Computed values

crystal & symmetry & system & theory & remark & result \\
\hline
RuLaBa2O6 & R-3 & P = 10 GPa & DFT (PBE) & - & computed band gap 0.2 eV \\
Al2PAs & P-4m2 & - & DFT-LDA & - & lowest optical phonon at the zone centre (negative if imaginary) 118.8 cm⁻¹ \\
ZnLa2Ge3Si3 & Amm2 & - & SevenNet-0 (machine-learned potential) & - & formation energy -0.4 eV/atom \\
Sn2In3Pt3 & Pmm2 & - & DFT (PBE) & - & density 10.41 g/cm³; mean distance to the nearest neighbour 2.791 Å; lattice constant a 2.973 Å; lattice constant b 8.699 Å; lattice constant c 7.201 Å; mean distance from the In site to its first shell of neighbours 2.833 Å \\
GeSi5C5Sn & Cm & - & HSEsol & - & computed smallest direct gap 0.430 eV \\
Fe2MoB4 & Immm & uniaxial [010] strain of -1% & DFT-LDA & - & magnetic moment 0.2 μB/atom \\
Al4Ni15Ti & P4/mmm & (110) biaxial strain, ε = -0.75% & DFT (PBEsol) & - & strain normal to the (110) plane 0.559 % \\
VLiCl4 & I4_1md & - & revPBE & doubtful & density of states within about 0.4 eV of the Fermi level 0.488 states/eV per atom; spin polarisation near the Fermi level 100 % \\
GaNaTe2 & I4/mcm & - & DFT (PBEsol) & - & shear modulus (Hill average) 10.41 GPa; Young's modulus (Hill average) 27.53 GPa; elastic constant C11 32.21 GPa; elastic constant C12 27.29 GPa; elastic constant C13 10.62 GPa; elastic constant C33 74.72 GPa \\
NiCo2RuSi8 & Pmmm & strained +3.6% in shear between [010] and [100] & DFT (PBEsol) & - & mean distance to the nearest neighbour 2.306 Å; shortest distance from Ni to its first shell of neighbours 2.312 Å; longest distance from Ni to its first shell of neighbours 2.356 Å \\
AlGa2ScN4 & Pm & - & HSE03 & - & computed smallest direct gap 3.639 eV \\
Ru & Im-3m & - & r2SCAN meta-GGA & - & density of states within about 0.2 eV of the Fermi level 1.882 states/eV per atom; mean Fermi velocity 3.830 10⁵ m/s \\
WSSe & - & sheet, +1.5% biaxial strain in its plane & rSCAN & doubtful & electron affinity 3.8 eV \\
tungsten disulfide & - & ultrathin sheet, isotropic in-plane strain of -1% & Stillinger-Weber (force field) & - & energy relative to the unstrained cell 2.813 meV/atom; mean in-plane stress, positive in tension -1.633 N/m \\
TiMoHf2O8 & Pmm2 & - & DFT-LDA & - & formation energy -3.3 eV/atom \\
MoNb2TiN4 & P3m1 & - & optB88-vdW & - & density of states within about 0.2 eV of the Fermi level 0.405 states/eV per atom \\